Compound; Symmetry; System; Functional; Remark; Lowest optical phonon at the zone centre (negative if imaginary) [cm⁻¹]
LiRu3Y2; R-3m; -; PET-OMat-S (machine-learned potential); -; 74.65
AlCdPdHf; F-43m; -; HSE06 hybrid DFT; -; 88.79
Rh3Ti5; P4/mmm; -; MACE-MPA-0 (machine-learned potential); -; 73.53
Ga6O; R-3m; -; GGA-PBEsol; -; 48.24
InSb3STe5; Cm; -; rVV10; -; 31.51
C10H4Br2N4S4; P21/c; at 2 GPa; rVV10; -; 37.20
NiCo8; I4/mmm; -; GGA-PBEsol; -; 179.2
InCoS2; P63/mmc; -; MACE-MPA-0 (machine-learned potential); -; 15.95
PdCu2Al3; P4/mmm; -; EAM (force field); doubtful: it relaxed to a cell whose proportions differ from the given one's by over 8%; 90.78
CuNb7; I4/mmm; -; GFN1-xTB (tight binding); -; 73.94
Bi2Ni2LaMg; P-3m1; -; PET-OMat-S (machine-learned potential); -; 53.04
PbCd2; Fm-3m; -; GGA-PBEsol; -; 77.53